Calculated properties

Task: estimate the GGA-PBEsol result for Ce₂SrPbO₆ (space group #146) (-3% biaxial (11-20) strain at constant perpendicular cell length).
Answer: harmonic mean of the directional hole effective masses 2.781 m_0, E_strained − E_unstrained 22.75 meV/atom and mean in-plane stress σ∥ (positive = tensile) -7.521 GPa

Q: What does optB88-vdW give for Pd₃Nb₂S₈ (space group #55) (using the Pd₃Nb₂Se₈ cell parameters) (remark: doubtful: a control may not isolate what it is meant to, or may not be quite as described)?
A: The harmonic mean of the directional hole effective masses is 0.953 m_0.

Task: estimate the GGA-PBEsol result for Sr₂Hf₂O₅Te (space group #97) (at 4 GPa).
Answer: harmonic mean of the directional hole effective masses 0.333 m_0

Q: What does GGA-PBEsol give for CdZnSn₂O₆ (space group #146) (-2.25% biaxial (10-10) strain at constant perpendicular cell length) (remark: doubtful)?
A: The harmonic mean of the directional hole effective masses is 2.253 m_0 and the E_strained − E_unstrained is 14.01 meV/atom.

Task: estimate the r²SCAN result for TiSiC₂ (space group #156) (remark: doubtful).
Answer: harmonic mean of the directional hole effective masses 3.479 m_0

Q: What does GGA-PBEsol give for InGaAlP3 (space group Imm2) (+2% biaxial strain in the (001) plane)?
A: The harmonic mean of the directional hole effective masses is 0.237 m_0, the E_strained − E_unstrained is 5.922 meV/atom and the mean in-plane stress σ∥ (positive = tensile) is 2.166 GPa.

Task: estimate the GGA-PBE result for BaCaHf2O6 (space group P4/mmm).
Answer: harmonic mean of the directional hole effective masses 1.261 m_0

Q: What does r²SCAN give for CaZn₂O₃ (space group #156)?
A: The harmonic mean of the directional hole effective masses is 1.181 m_0.

Q: What does GGA-PBE give for Cu₂InGaO₄ (space group #51) (uniaxial strain ε = +1.5% along [001]) (remark: doubtful)?
A: The harmonic mean of the directional hole effective masses is 1.419 m_0.

Q: What does GGA-PBE give for Hf₃Sn₃N₈ (space group #174) (at 10 GPa)?
A: The harmonic mean of the directional hole effective masses is 1.059 m_0.

Task: estimate the GGA-PBE result for cubic BaZrO₃ (space group #221) (remark: doubtful).
Answer: harmonic mean of the directional hole effective masses 1.232 m_0

Q: What does rSCAN give for LiCuBr2 (space group P4/mmm)?
A: The harmonic mean of the directional hole effective masses is 0.754 m_0.

Q: What does GGA-PBEsol give for ordered Mg₀.₅Zn₀.₅O (space group #166) (+2.25% equibiaxial strain in (0001))?
A: The harmonic mean of the directional hole effective masses is 1.208 m_0.

Task: estimate the r²SCAN result for PbZrO3 (space group Amm2) (-0.8% biaxial strain in the (010) plane).
Answer: harmonic mean of the directional hole effective masses 0.592 m_0, E_strained − E_unstrained 1.544 meV/atom and mean in-plane stress σ∥ (positive = tensile) -1.879 GPa

Task: estimate the GFN1-xTB (tight binding) result for ordered Si₂.₅Ge₀.₅N₄ (space group #6) (+3% equibiaxial strain in (001)).
Answer: harmonic mean of the directional hole effective masses 1.812 m_0, E_strained − E_unstrained 19.97 meV/atom and mean in-plane stress σ∥ (positive = tensile) 9.011 GPa

Task: estimate the rev-vdW-DF2 result for InSc₃O₆ (space group #6) (at 2 GPa) (remark: doubtful).
Answer: harmonic mean of the directional hole effective masses 1.337 m_0

Task: estimate the LAK result for ScTiTaO₆ (space group #102) (using the AlTiTaO₆ cell parameters).
Answer: harmonic mean of the directional hole effective masses 2.031 m_0

Task: estimate the r²SCAN result for MgZn3O4 (space group P3m1) (-1.5% biaxial strain in the (0001) plane).
Answer: harmonic mean of the directional hole effective masses 0.901 m_0

Task: estimate the r²SCAN result for Cs₂MnF₆ (space group #225).
Answer: harmonic mean of the directional hole effective masses 4.982 m_0 and highest spin moment of any atom 2.780 μB

Q: What does GGA-PBE give for LaGaAl₂O₆ (space group #146)?
A: The harmonic mean of the directional hole effective masses is 2.135 m_0, the Hill shear modulus is 79.93 GPa, the VRH Young's modulus is 207.7 GPa, the elastic stiffness coefficient c11 is 312.7 GPa and the elastic stiffness coefficient c12 is 134.0 GPa.

Task: estimate the GGA-PBEsol result for LaSnAlTiO₆ (space group #216) (uniaxial strain ε = -2.4% along [001]).
Answer: harmonic mean of the directional hole effective masses 0.559 m_0, E_strained − E_unstrained 5.531 meV/atom and σ (uniaxial, tension positive) -6.549 GPa

Q: What does GGA-PBE give for Ba₄GaTaO₈ (space group #12) (uniaxial ε_[100] = +3.6%, ε⊥ = 0) (remark: doubtful)?
A: The harmonic mean of the directional hole effective masses is 4.275 m_0 and the E_strained − E_unstrained is 8.515 meV/atom.

Q: What does LDA give for SnBr₄ (space group #14) (strained +1.5% in shear between [010] and [001]) (remark: doubtful)?
A: The harmonic mean of the directional hole effective masses is 2.183 m_0.

Q: What does r2SCAN+D3(BJ) give for BrF3 (space group Cmc21) (+1% uniaxial strain along [001])?
A: The harmonic mean of the directional hole effective masses is 1.823 m_0, the E_strained − E_unstrained is 0.072 meV/atom and the σ (uniaxial, tension positive) is 0.249 GPa.